Simulation summary

We ran r2SCAN on the B_Ga-In_Ga complex in alpha-GaN (charge 0, C1 symmetry, local vibrational mode: the 3rd highest of 7 found about its light atoms) (remark: the defect has a further local mode, which wasn't calculated; may lie within the host's longitudinal optical band) and found that its ¹¹B→¹⁰B isotope shift of the harmonic frequency for the defect's B atom is 11.8 1/cm. We ran optB88-vdW//rev-vdW-DF2 on the reaction Al(C2H5)3* → Al(C2H5)2* + C2H5* on Al-terminated RuAl(100) precovered with 1.9 chd per nm² (1.61 nm² cell, chd: 1,3-cyclohexadiene) (remark: the same calculation in rev-vdW-DF2 missed its lab check on clean surfaces' barriers; the barrier may be too high, as the path starts above the reactants' lowest state) and found that its forward barrier Ea,fwd, referenced to the adsorbed reactant is 0.89 eV and its transition-state energy relative to the gas-phase reactant is -0.89 eV. We ran r2SCAN+rVV10 on a Sn atom (bonded to 2 Cl, and to Si of the surface) of intact adsorbed SnCl4 on bare CoSi2(111), ending in a Si-Co-Si trilayer (coverage 0.91 per nm²) (remark: partly dissociated, with a bond stretched by over 18%; at best metastable, as a reacted form is lower) and found that its minimum bond distance r_min(Sn–Cl) is 2.34 angstrom, its longest Sn–Cl bond length is 2.35 angstrom, its d(Sn–Si_surf) is 2.63 angstrom and its height h above the top non-H atom of the adsorbate-free slab is 2.5 angstrom. When interstitial O near the interface of SiO2 on the polar faces of 4H-SiC (5.0 Å into the amorphous SiO2 from interface 2, the C face, (000-1), of 4H-SiC against SiO2, bonded to 2 Si at charge 0, bonded to 2 Si at charge -2) is calculated with HSE06 (remark: one site in one model; its depth differs with its charge; this method missed its lab check; includes rebonding), the ΔQ between the relaxed geometries of charge states 0 and -1 is 12.6 amu^½ Å. We ran HSE06 (relaxed in HSE06) on oxygen interstitial (O_i) in amorphous InGaZnO4 (at a site where it rests at charge 0 as a peroxide ion, with O bonded to Ga at 1.87 Å, Zn at 2.24 Å, and O bonded to Zn at 2.02 Å, Zn at 2.17 Å, In at 2.31 Å, Fermi level at the conduction band minimum, against ½O2) (remark: a learned potential made the glass; not checked against measurements, and a related check on crystals missed; one site in one model; includes a lasting rearrangement of the glass) and found that its formation energy in charge state 0 is 1.05 eV. When the reaction H2O* + I* → HI* + OH* on Mo(321) precovered with 6.3 I per nm² (simulation cell of 1.11 nm² in the surface plane) is calculated with rev-vdW-DF2 (remark: this method missed its lab check on clean surfaces' barriers; an adsorbed state may be short-lived), the reverse activation barrier from the separately adsorbed products is 0.77 eV. We ran r2SCAN on Sn diffusing by the vacancy mechanism in RhSi (rhodium silicide) (space group Pnma, #62) (substitutional on the Si site, paired with a Si vacancy, b < a < c setting, chemical potentials limited by the elemental phases or spontaneous vacancy formation, competing compounds neglected) (remark: this method missed its lab check; diffusion in real samples may be far faster) and found that its diffusion activation energy at the equilibrium vacancy concentration under Rh-rich conditions is 2.46 eV and its diffusion activation energy at the equilibrium vacancy concentration under Si-rich conditions is 4.15 eV. We ran r2SCAN on r2SCAN+rVV10 geometries on the reaction Si-CH3 + CH3OH → Si-OCH3 + CH4 of one molecule with one Si-CH3 bond in amorphous SiC:H with a hydrogen content of 42 at.% (simulation cell Si40C44H60) (one 1.87 Å bond selected for a low-lying TS, attacked Si [1 H, 3 C], leaving C [3 H, 1 Si], angles 107°, 112°, 114° to the bond) (remark: the same calculation in r2SCAN+rVV10 missed its lab check on reaction energies; the glass is a bond-switching model) and found that its E(reacted glass) + E(gas-phase by-product) − E(pristine glass) − E(gas-phase reactant) is -1.13 eV. We ran rev-vdW-DF2 on an ordered monolayer of the phosphonic acid C4H11O3P (R-PO(OH)2 → RPO3H* + H*, R = butyl, H* on a surface anion) on bare tetragonal SrTiO3(001), TiO2-ended (2.2 molecules per nm², 2 per cell) (remark: this kind of calculation missed its lab check) and found that its height of the monolayer's topmost atom above that of the uncoated surface, excluding hydrogen atoms is 5.7 angstrom. When the P_In-Si_In complex in zinc-blende InP (charge +2, spin 1/2, about Cs symmetry, nucleus: P with 1 Si at 2.29 Å and 3 In at 2.62 Å, 3.78 Å from the atom with the most spin) is calculated with HSE06, the Voronoi atomic spin population ρ is 0.034 electrons, the spin-up minus spin-down s occupation in the atom's PAW sphere is 0.003 electrons, the site-projected net spin of p character (PAW sphere) is 0.014 electrons and the integrated d spin density inside the atomic PAW sphere is 0.002 electrons. When Bi_Y in cubic Y2O3 (charge +1, spin 1/2, on the Y site with 6 O at a mean 2.28 Å, about S6 symmetry, nucleus: Y with 6 O at 2.22 to 2.37 Å, 3.55 Å from the atom with the most spin, mean of 6 alike) is calculated with HSE06 (remark: this charge is never the stable one; the isotropic part lacks core polarization), the ⁸⁹Y HFC principal value (smallest in magnitude) is 0.43 MHz, the ⁸⁹Y principal hyperfine coupling constant (intermediate in magnitude) is 0.67 MHz and the ⁸⁹Y principal hyperfine coupling constant (largest in magnitude) is 0.82 MHz. When interstitial Li at the intrinsic stacking fault on (111) in AlP (space group F-43m) (charge +1, relative to its lowest site in the bulk on the polar fault's lower-energy side) is calculated with r2SCAN (VASP) (remark: not checked against measurements; uncertain by about 0.005 eV from the potential step across the fault), the site energy E_site for a position adjacent to 4 Al and 6 P, offset 10.7 Å from the middle of the fault toward the cation-polar face is 0.421 eV, the defect site energy at a distance of 10.7 Å from the central plane of the fault in the anion-face direction (coordination: 4 P) is 0.069 eV and the E_site (11.5 Å from the fault midplane toward the anion face, neighbors: 4 Al + 6 P) is 0.491 eV. We ran r2SCAN on a Ga atom (bonded to 4 O; 3.93 Å from the defect) at an O vacancy holding one H (charge -1; as H on metal; the missing O was bonded to 2 In and 2 Ga; nearest metals In at 1.8 Å, Ga at 2.0 Å, In at 2.1 Å, Ga at 2.5 Å and Ga at 3.7 Å) in amorphous In-Ga oxide (In:Ga = 1:2) (remark: not checked against measurements; a learned potential made the glass; metals trap two of the electrons, and in HSE06 such forms are almost never as stable as charge +1; without the cell's charged background, about 0.2 eV higher per unit of positive charge; with the core hole its sign may differ) and found that its Ga 1s binding energy shift in the initial-state approximation, relative to the Ga mean in the pristine film is -0.07 eV and its initial-state Ga 1s core-level binding energy shift relative to the same atom in the defect-free structure is 0.11 eV. When the transition state for the abstraction channel leading to ZrF3 + GeH3F in the gas-phase reaction of ZrF4 with GeH3 (doublet-state reaction) is calculated with ωB97X-D3(BJ), the imaginary frequency ν‡ (absolute value) is 71 1/cm, the internuclear distance R(Zr–Ge) of the additional bond between the two reactant fragments is 3.16 angstrom, the bond order (Mayer) of the additional Zr···Ge bonding interaction between the reactants is 0.33, the sum of Hirshfeld charges on the atoms of the first reactant is -0.31 e and the net spin population (α − β) on the first reactant moiety is 0.78. We ran harmonic transition-state theory on RPBE//rev-vdW-DF2 on the reaction AlI3* → AlI2* + I* on Al/Ir-terminated IrAl(110) precovered with 15.6 Ir per nm² (1.02 nm² cell) (remark: a bond is so stretched that an adsorbate may be little more than its pieces; an adsorbed state may be short-lived; it may split as it lands; may be too fast, as any rise to the separated fragments isn't counted) and found that its log10 of the forward rate constant in s⁻¹ at 200 °C is 9.6, its log10 of the forward rate constant in s⁻¹ at 300 °C is 10.1 and its log10 of the forward rate constant in s⁻¹ at 400 °C is 10.4. When Ge-site vanadium in rutile GeO2 (space group P4_2/mnm, #136) (lowest-energy configuration for each charge state) is calculated with DD-r2SCAN (remark: not checked against measurements), the trace of the relaxation volume tensor for q = -1, EF at the VBM is 4.6 Å^3 and the charge-state -1 relaxation volume, Fermi level pinned to the conduction band edge is -3.7 Å^3. When Ti5Si3 (titanium silicide) (space group P6_3/mcm, #193) (Mn5Si3 structure, sheared on the (01-10) plane in the [0001] direction, all other stresses zero) is calculated with PBEsol (remark: not checked against measurements), the engineering shear strain at peak shear stress is 23.2 %. We ran PBEsol on rescaled r2SCAN geometries (VASP) on Ga on B's site at the coherent twin boundary on (111) in BP (space group F-43m) (a rotation twin, charge 0) (remark: not checked against measurements) and found that its segregation energy at the site closest to the fault plane (negative = bound) is -0.118 eV. We ran RPBE//rev-vdW-DF2 on the elementary step *HF → *F + *H on Pt(111) and found that its forward barrier Ea,fwd, referenced to the adsorbed reactant is 1.02 eV and its transition-state energy relative to the gas-phase reactant is 0.99 eV. When an ordered monolayer of the sulfonic acid C8H18O3S (R-SO3H → RSO3* + ½ H2, R = octyl) on bare Al(111) (3.63 molecules per nm², 1 per cell) is calculated with rev-vdW-DF2 (remark: not checked against measurements), the WF of the uncoated surface is 4.27 eV. When Ar_i in Co-Al compound CoAl (space group Pm-3m, #221) (most stable position, Ar coordination: 2 Co + 4 Al) is calculated with r2SCAN (remark: run without spin, though r2SCAN would give the crystal moments; rough, from a coarse k-mesh), the relaxation volume ΔV_rel is 27.6 Å^3. We ran LAK on r2SCAN geometries on an O atom (bonded to 2 In and 2 Ga; 3.28 Å from the defect) at interstitial H (charge +1; as a hydroxyl; nearest metals Ga at 2.2 Å, Ga at 2.5 Å, In at 2.6 Å, Ga at 2.8 Å and Ga at 3.0 Å) in non-crystalline In-Ga oxide of metal composition In:Ga = 1:5 (remark: such values missed their lab check; a learned potential made the glass) and found that its ¹⁷O quadrupolar coupling constant C_Q is -2.37 MHz. When Al(C2H5)2(acac) adsorbed on Al/Cu-terminated θ-CuAl2(101) (acac: acetylacetonate) is calculated with rev-vdW-DF2 (remark: this method missed its lab check), the Ead (negative = bound) is -1.23 eV and the formation energy w.r.t. Al(s) + CH4(g) + H2O(g) + H2(g) is 5.00 eV. When a manganese substitutional on carbon in cubic HfC (space group Fm-3m) is calculated with r2SCAN (remark: not checked against measurements), the dissolution energy of Mn with bulk Mn and diamond as reference states is 6.58 eV.